[PBEsol on rescaled r2SCAN geometries] cubic AlNi (space group Pm-3m), free-standing (100) nanofilm (thickness 1.29 nm), 9 atomic layers, both faces Al-terminated, with 6.1 Cl atoms/nm² adsorbed in an ordered layer on the top face: N(EF) per atom of the conductor = 0.468 states/(eV atom)
[transition-state theory on r2SCAN+rVV10] bare (110) face of molybdenum, reaction Ru(tmm)(CO)3 → C7H5O3Ru* + H* (by C-H scission; Ru(tmm)(CO)3 = tricarbonyl(trimethylenemethane)ruthenium) at a full inhibitor layer of acetylacetone (enol) (bound by Hacac → C5H7O2* + ½ H2; 3.3 per nm²), 1.54 nm² cell, gas at 10 Pa (remark: not checked against measurements; assumes that the H is carried off; with estimated vibrations): log₁₀ of the net reaction rate per surface site (s⁻¹) at 150 °C, side reactions ignored = -31.0, log₁₀ of the net reaction rate per surface site (s⁻¹) at 250 °C, side reactions ignored = -25.7, log₁₀ of the net reaction rate per surface site (s⁻¹) at 350 °C, side reactions ignored = -22.0
[BEEF-vdW on rescaled rev-vdW-DF2 geometries] Hf in place of one Rh atom 4.3 Å below the Rh(111) surface (remark: the same calculation in rev-vdW-DF2 missed its lab check on pure metals): substitution energy E_sub (Hf on the Rh site, elemental solid reference states) = -2.46 eV
[scalar-relativistic CCSD(T)] O–Au pair (neutral atoms, isolated), lowest electronic state found, relative to the separate atoms (remark: not checked against measurements): E_int at R = 0.2 Å = 9863.8 eV, E_int at R = 0.25 Å = 6106.2 eV, E_int at R = 0.3 Å = 3951.8 eV, E_int at R = 0.35 Å = 2644.6 eV, E_int at R = 0.4 Å = 1839.6 eV, E_int at R = 0.45 Å = 1319.9 eV
[transition-state theory on optB88-vdW//r2SCAN+rVV10] pristine TiN(100), reaction Mo(MeCp)(CO)2(NO) → Mo(MeCp)(CO)2* + NO* (Mo(MeCp)(CO)2(NO) = dicarbonyl(methylcyclopentadienyl)(nitrosyl)molybdenum), 1.16 nm² cell, gas at 10 Pa (remark: r2SCAN+rVV10 missed its lab check on sticking probabilities; a structure isn't fully relaxed; the product can fall back, so it assumes a further step that takes 1 s; with estimated vibrations): log₁₀ of the net reaction rate per surface site (s⁻¹) at 150 °C, side reactions ignored = -11.6, log₁₀ of the net reaction rate per surface site (s⁻¹) at 250 °C, side reactions ignored = -9.3, log₁₀ of the net reaction rate per surface site (s⁻¹) at 350 °C, side reactions ignored = -7.8, log₁₀ of the net reaction rate per surface site (s⁻¹) at 450 °C, side reactions ignored = -6.7
[r2SCAN + transition-state theory with r2SCAN vibrations] monoclinic Mo3Al8 (space group C2/m), stoichiometric crystal, cell with β = 101° (remark: this method missed its lab check on diffusion in compounds; a lower path may exist): diffusion activation energy Q of Al in the c direction at 300 °C (net atomic transport, not tracer) = 3.29 eV, log10 D_Al (cm²/s) at 100 °C, ∥ c, net transport, not tracer = -46.5, log10 D_Al (cm²/s) at 300 °C, ∥ c, net transport, not tracer = -31.0, log10 D_Al (cm²/s) at 400 °C, ∥ c, net transport, not tracer = -26.7, c-axis diffusion prefactor D0 for net mass transport of Al (non-tracer) = 0.008 cm²/s, Va of D_Al parallel to the c-axis (net-transport diffusivity, not tracer) = 0.85 atomic volumes
[PBE0-D3(BJ)/SMD//B3LYP-D4] the aqueous cleavage of the Al-N bond of Al(OH)2(H2O)-NHAl(OH)2(H2O) (a cluster model of AlN) by water (helped by NH3), 3 further explicit waters, etchant at 1 mol/L, hydrolysis (remark: this method missed its lab check; the change with temperature is unreliable; the metal has fewer neighbors than in many solids, so may react far more easily than its film; the metal may hold too few waters; ωB97M-V's barriers on metals are below measured ones; forms with a further bridge, which can be much lower, were left out): decadic logarithm of the Eyring–Polanyi rate per bond in s⁻¹ at 80 °C with etchant at 1 mol dm⁻³ = 4.5
[ωB97X-D3(BJ)] gas-phase reaction WCl5 + SiF(OH)(OSiH3)2 → W(OSiF(OSiH3)2)Cl4 + HCl, second reactant: a molecular model of a silanol beside a fluoride; surface modeled: silica: d(W-Cl) for the reacting bond of reactant 1 = 2.30 Å, Mayer bond order in reactant 1 of the W–Cl bond involved in the reaction = 1.10, Hirshfeld charge q_W in reactant 1 = 0.51 e, r(H-O) for the reacting bond of reactant 2 = 0.96 Å, Mayer bond order of the reacting H-O bond in the second reactant = 0.93
[r2SCAN+rVV10] amorphous HfO2 surface with an OH density of 6.7 nm⁻², (cyclopentadienyl)tris(dimethylamido)hafnium adsorbed on a full inhibitor layer of butyl(dimethylamino)dimethylsilane (bound by SiMe2(nBu)(NMe2) + H* → SiC6H15* + C2H7N; 2.5 per nm²), less one molecule per cell,, 1.19 nm² cell (remark: one patch of a glass that a learned potential made): shortest distance from the molecule's C to the surface's H = 2.52 Å, vertical position of the precursor's Hf atom relative to the topmost non-hydrogen atom of the unperturbed layer, positive above = 1.1 Å, net QTAIM (Bader) charge of the adsorbed species = 0.02 e
[rev-vdW-DF2] COH(a) → CO(a) + H(a) step on the C49-TiSi2(021) slab terminated by Si (bulk cell with a < c < b) (remark: this method missed its lab check): barrier height from the adsorbed reactant to the transition state = 0.63 eV
[PBE0-D3(BJ)//ωB97X-D3(BJ)] reaction TiF(OH)3(g) + e⁻ → TiF(OH)2⁺(g) + OH(g) + 2e⁻ (remark: not checked against measurements): Eth (thermochemical, 0 K) = 12.34 eV
[ωB97M-V//ωB97X-D3(BJ)] the gas-phase dissociative electron attachment e⁻ + LaCl3(C2H4) → LaCl3⁻ + C2H4 (remark: not checked against measurements): Eth (thermochemical, 0 K) = -0.67 eV
[HSE06 (relaxed in HSE06)] substitutional nitrogen impurity (N_O) in amorphous In-Ga-Zn-O of composition In:Ga:Zn = 3:1:1, at an O site originally bonded to Zn at 2.07 Å, In at 2.12 Å, In at 2.16 Å, In at 2.22 Å, Fermi level at the conduction band minimum, against ½N2 and ½O2 (remark: a learned potential made the glass; not checked against measurements, and a related check on crystals missed; one site in one model): charged-state formation energy (q = +1) = 5.65 eV, charged-state formation energy (q = 0) = 5.12 eV, charged-state formation energy (q = -1) = 3.94 eV
[rev-vdW-DF2 on r2SCAN+rVV10 geometries] amorphous SiN:H network in which H makes up 20% of the atoms (Si44N62H26 cell), reaction Si-H + H2S → Si-SH + H2 of one molecule with one Si-H bond, mean over 3 typical bonds (remark: barely checked against measurements; the glass is a bond-switching model; probably about 0.2 eV too low, to judge by coupled cluster on molecules): transition state energy ETS (referenced to the free gas and pristine glass) = 1.96 eV
[r2SCAN] titanium at the coincidence-site-lattice interface between rhodium (111) and titanium-terminated TiN(111), one solute atom per 1.00 nm², matched at 16:13 surface cells, rotated by 13.9°, TiN strained by -0.4% and -0.4% (remark: this method missed its lab check; an idealized interface, with no sites tried inside the TiN; the conductor would break within itself first): Rice-Wang change in work of separation per solute atom, solute on the TiN fracture surface (negative if embrittling) = 2.97 eV, W_sep(segregated) − W_sep(clean) per unit area, solute on the TiN fracture surface = 0.48 J/m2
[r2SCAN] a-InGaZnO4 at a low density of 5.24 g/cm³, O atom (bonded to 1 In, 1 Ga and 1 Zn at 1.84 to 2.12 Å), defect-free, quenched sample 1 (remark: such values missed their lab check; a learned potential made the glass; the sign means little, as η is near 1): C_Q(¹⁷O) = 4.18 MHz, ηQ = 0.98